Calculated properties

amorphous InGaZnO4 quenched at 3 K/ps, Ga atom (bonded to 4 O; 3.67 Å from the defect) at an O vacancy (charge +2; the missing O was bonded to 2 In, 1 Ga and 1 Zn; nearest metals In at 2.0 Å, Zn at 2.1 Å, Ga at 2.3 Å, In at 2.8 Å and In at 2.8 Å) by r2SCAN meta-GGA (remark: not checked against measurements; a learned potential made the glass; includes a lasting rearrangement of the glass; without the cell's charged background, about 0.2 eV higher per unit of positive charge; with the core hole its sign may differ) => initial-state Ga 1s binding-energy shift (relative to its element's mean in the defect-free film) 0.20 eV, initial-state Ga 1s binding-energy shift (relative to the same atom without the defect) 0.11 eV
amorphous InGaZnO_x (In/Ga/Zn molar ratio 1/2/1), Ga atom (bonded to 4 O; 2.84 Å from the defect) at interstitial H (charge -1; as a hydroxyl; nearest metals Ga at 2.3 Å, Zn at 2.3 Å, In at 2.6 Å, Ga at 2.8 Å and Ga at 3.0 Å) by r2SCAN meta-GGA (remark: not checked against measurements; a learned potential made the glass; it may ionize in a larger cell; metals trap two of the electrons, and in HSE06 such forms are almost never as stable as charge +1; without the cell's charged background, about 0.2 eV higher per unit of positive charge; with the core hole its sign may differ) => initial-state Ga 1s binding-energy shift (relative to its element's mean in the defect-free film) -0.14 eV, initial-state Ga 1s binding-energy shift (relative to the same atom without the defect) 0.14 eV
amorphous indium-gallium oxide (1:1 In:Ga), Ga atom (bonded to 5 O; 3.97 Å from the defect) at an O vacancy (charge 0; the missing O was bonded to 1 In and 2 Ga; nearest metals Ga at 1.7 Å, Ga at 1.7 Å, In at 2.5 Å, In at 2.9 Å and Ga at 3.2 Å) by r2SCAN meta-GGA (remark: not checked against measurements; a learned potential made the glass; with the core hole its sign may differ) => initial-state Ga 1s binding-energy shift (relative to its element's mean in the defect-free film) 0.26 eV, initial-state Ga 1s binding-energy shift (relative to the same atom without the defect) -0.05 eV
amorphous InGaZnO_x (In/Ga/Zn molar ratio 1/3/6), Ga atom (bonded to 5 O; to 4 O without the defect; 2.81 Å from the defect) at interstitial H (charge -1; as a hydroxyl; nearest metals Zn at 2.4 Å, Zn at 2.5 Å, Ga at 2.8 Å, Ga at 2.9 Å and Zn at 2.9 Å) by r2SCAN meta-GGA (remark: not checked against measurements; a learned potential made the glass; it may ionize in a larger cell; metals trap two of the electrons, and in HSE06 such forms are almost never as stable as charge +1; without the cell's charged background, about 0.2 eV higher per unit of positive charge; with the core hole its sign may differ) => initial-state Ga 1s binding-energy shift (relative to its element's mean in the defect-free film) -0.11 eV, initial-state Ga 1s binding-energy shift (relative to the same atom without the defect) -0.08 eV
Ga2O3 in the amorphous state, Ga atom (bonded to 5 O; 3.72 Å from the defect) at interstitial H (charge -1; as H on metal; nearest metals Ga at 1.5 Å, Ga at 2.9 Å, Ga at 2.9 Å, Ga at 3.0 Å and Ga at 3.0 Å) by r2SCAN meta-GGA (remark: not checked against measurements; a learned potential made the glass; usually not the lowest form at this charge; includes a lasting rearrangement of the glass; without the cell's charged background, about 0.2 eV higher per unit of positive charge; with the core hole its sign may differ) => initial-state Ga 1s binding-energy shift (relative to its element's mean in the defect-free film) 0.41 eV, initial-state Ga 1s binding-energy shift (relative to the same atom without the defect) 0.09 eV
amorphous InGaZnO_x (In/Ga/Zn molar ratio 2/1/1), Ga atom (neighbours O at 1.82, 1.83, 1.85 and 1.98 Å; nearest metal In at 3.09 Å; 2.33 Å from the defect) at interstitial H (charge +1; as a hydroxyl; nearest metals Ga at 2.3 Å, Zn at 2.5 Å, In at 2.7 Å, Ga at 2.7 Å and Zn at 2.8 Å) by r2SCAN meta-GGA (remark: not checked against measurements; a learned potential made the glass; without the cell's charged background, about 0.2 eV higher per unit of positive charge; with the core hole its sign may differ) => initial-state Ga 1s binding-energy shift (relative to its element's mean in the defect-free film) 0.31 eV, initial-state Ga 1s binding-energy shift (relative to the same atom without the defect) 0.45 eV
amorphous In-Ga-Zn oxide (In:Ga:Zn = 4:1:1), Ga atom (neighbours O at 1.79, 1.84, 1.85 and 1.92 Å; nearest metal In at 3.00 Å), defect-free, quenched sample 2 by r2SCAN meta-GGA (remark: not checked against measurements; a learned potential made the glass) => initial-state Ga 1s binding-energy shift (relative to its element's mean in the defect-free film) -0.11 eV
amorphous gallium-zinc oxide (5:1 Ga:Zn), Ga atom (bonded to 5 O; 3.15 Å from the defect) at interstitial H (charge +1; as a hydroxyl; nearest metals Zn at 2.4 Å, Ga at 2.6 Å, Ga at 2.6 Å, Zn at 2.8 Å and Zn at 2.8 Å) by r2SCAN meta-GGA (remark: not checked against measurements; a learned potential made the glass; without the cell's charged background, about 0.2 eV higher per unit of positive charge; with the core hole its sign may differ) => initial-state Ga 1s binding-energy shift (relative to its element's mean in the defect-free film) 0.12 eV, initial-state Ga 1s binding-energy shift (relative to the same atom without the defect) 0.02 eV